{"compound": "trigonal ordered Rb0.5K0.5AgTe", "space_group": "P-3m1", "method": "r²SCAN", "unit-cell edge length a [Å]": 4.808, "lattice constant c [Å]": 9.932}
{"compound": "YPt5Pd2", "space_group": "Pbam", "system": "Cu substituting for Pd, 1 in 8", "method": "GGA-PBEsol", "mean density of states in a window of roughly ±0.4 eV centred on E_F [states/eV per atom]": 0.983}
{"compound": "ordered Ba0.5Sr0.5F", "system": "(11-20) film, ~9 Å thick, indexed on the ordered crystal's axes, outermost Ba replaced by Ra", "method": "GGA-PBEsol", "mean NN distance [Å]": 2.427, "distance between the outermost atomic planes [Å]": 6.629, "first-neighbor distance from a substitutional site to the film's host atoms [Å]": 2.619}
{"compound": "monoclinic ordered Ga0.5Al0.5P0.5Sb0.5(010) slab", "space_group": "Cm", "system": "6.1-Å-thick slab", "method": "HISS", "calculated band-gap energy [eV]": 1.32}
{"compound": "mitrofanovite Pt3Te4", "space_group": "R-3m", "system": "Y on the Pt site (next to 6 Te), sublattice concentration 1/21", "method": "r²SCAN", "unit-cell edge length a [Å]": 4.009, "lattice constant c [Å]": 38.30, "mean distance between the dopant and its 6 nearest neighbours [Å]": 3.002, "relative change in mean atomic volume [%]": 3.857}
{"compound": "trigonal YSc4InN6", "space_group": "P3m1", "system": "neutral In-on-Sc antisite (site 1 of 4), 36-atom supercell", "method": "r²SCAN", "average outward displacement of the defect's nearest neighbors [Å]": 0.054, "greatest distance moved by any host atom [Å]": 0.073}
{"compound": "tetragonal PuPt2Si2", "space_group": "P4/nmm", "method": "HSE", "remark": "not the ground state", "mean density of states in a window of roughly ±0.4 eV centred on E_F [states/eV per atom]": 0.379, "spin polarisation of the electronic states near the Fermi level [%]": -1.75, "largest local spin magnetic moment μ_spin [Bohr magnetons]": 4.929}
{"compound": "Sr2SnI6", "space_group": "R-3m", "system": "neutral Sn interstitial, 36-atom cell", "method": "r²SCAN+D3(BJ)", "greatest distance moved by any host atom [Å]": 0.265}
{"compound": "BaCoRhGe2", "space_group": "I-4m2", "system": "(100) surface, 6.1 Å film", "method": "LDA", "work function Φ [eV]": 3.18}
{"compound": "VB", "space_group": "Pnma", "system": "neutral N interstitial, 32-atom cell", "method": "GGA-PBEsol", "mean density of states in a window of roughly ±0.4 eV centred on E_F [states/eV per atom]": 0.353}
{"compound": "monoclinic ordered Ge3.5Si1.5C2", "space_group": "Cm", "system": "neutral Ge self-interstitial, 42-atom supercell, referenced to the pure elements", "method": "HSE", "remark": "doubtful: it includes the strain energy of another functional's geometry", "ΔE_f [eV]": 2.18}
{"compound": "BaGa", "space_group": "I4/mmm", "system": "(100) surface, 7.3 Å film", "method": "r²SCAN+D4+SOC", "mean density of states in a window of roughly ±0.2 eV centred on E_F [states/eV per atom]": 0.967}